Simulation summary

Within r2SCAN, La5Si2Sb (space group Fmmm) is found to have a unit-cell edge length a of 11.52 Å, a lattice parameter b of 11.52 Å and a lattice constant c of 14.47 Å.